First-principles data

compound; case; method; remark; result
an antiparallel bilayer of CdI2-type ZnBr2 on ZrS2 sliding from AbC AcB to AbC BaC stacking; sites lettered from the bottom, anions in capitals, strained to a common lattice; optB86b-vdW; not checked against measurements; "in-plane lattice constant 3.684 Å; change in the potential step ΔV = V(vacuum above) − V(vacuum below) -46.6 mV; switchable 2D sheet polarization (half the size of the change in dipole per area normal to the plane) 0.206 pC/m"
two α-In2Se3-type In2S3 layers, the upper one fourfold side down and the lower one fourfold side up, sliding from AcBbA BcCaB to AcBbA CaAbC stacking; compressive normal stress of 8 GPa across the layers, letters run bottom to top, capital letters denote anions; rev-vdW-DF2; "not checked against measurements; a layer's own planes slip at some shifts, so it may keep its form only by symmetry"; "cell parameter a (kept at the isolated-layer value) 3.891 Å; change in the potential step ΔV = V(vacuum above) − V(vacuum below) -92.1 mV; switchable 2D sheet polarization (half the size of the change in dipole per area normal to the plane) 0.408 pC/m"
bilayer of H-WSTe (S-W-Te from the bottom) sliding from AbA BaB to AbA CbC stacking; site order: bottom to top, uppercase = anion; optB86b-vdW; not checked against measurements; cell parameter a (kept at the isolated-layer value) 3.343 Å
bilayer of WSiGeN4 (N-Si-N-W-N-Ge-N from the bottom) on WSi2N4 sliding from AbBcBbA BcCaCcB to AbBcBbA CaAbAaC stacking; stacking sequence read from the bottom up, capital letters denote anions, lattice-matched by strain; optB86b-vdW; not checked against measurements; "in-plane lattice constant 2.932 Å; change in the potential step ΔV = V(vacuum above) − V(vacuum below) -306.7 mV; switchable 2D sheet polarization (half the size of the change in dipole per area normal to the plane) 1.358 pC/m; peak interlayer shear stress (out of AbBcBbA BcCaCcB stacking) 503 MPa"
bilayer of GaSe-type Ga2SeTe (Se-Ga-Ga-Te from the bottom) on GaSe-type Ga2SeTe (Te-Ga-Ga-Se from the bottom) sliding from AbbA BaaB to AbbA CbbC stacking; site order: bottom to top, uppercase = anion; optB86b-vdW; not checked against measurements; cell parameter a (kept at the isolated-layer value) 3.935 Å